First-principles data

At the r2SCAN+rVV10 level, β-ReCl4 (space group P2/c) shows an ω_max of 393 cm^-1, a centroid of the phonon DOS of 195 cm^-1, a Debye temperature from the mean phonon frequency of 375 K, a largest frequency gap in the phonon band structure of 44 cm^-1, a vibrational zero-point energy of 36.3 meV/atom and a heat capacity per unit mass at constant volume and 298 K of 0.347 kJ/(kg K).

At the r2SCAN meta-GGA level, tetragonal MnCo4Al5 (space group #123) shows an ω_max of 415 cm^-1, a centroid of the phonon DOS of 274 cm^-1, a Debye temperature from the mean phonon frequency of 526 K, a largest frequency gap in the phonon band structure of 28 cm^-1, a vibrational zero-point energy of 51.0 meV/atom and a heat capacity per unit mass at constant volume and 298 K of 0.503 kJ/(kg K).

According to r2SCAN meta-GGA, monoclinic NaZnPO4 (sodium zinc orthophosphate) (space group #14) has an ω_max of 1161 cm^-1, a highest Γ-point LO phonon wavenumber of 1161 cm^-1, a centroid of the phonon DOS of 436 cm^-1, a Debye temperature from the mean phonon frequency of 836 K, a largest frequency gap in the phonon band structure of 293 cm^-1 and a vibrational zero-point energy of 81.0 meV/atom.

According to r2SCAN meta-GGA, tetragonal LaHO (lanthanum hydride oxide) (space group #129) has an ω_max of 1076 cm^-1, a highest Γ-point LO phonon wavenumber of 1071 cm^-1, a centroid of the phonon DOS of 445 cm^-1, a Debye temperature from the mean phonon frequency of 853 K, a largest frequency gap in the phonon band structure of 223 cm^-1 and a vibrational zero-point energy of 82.7 meV/atom.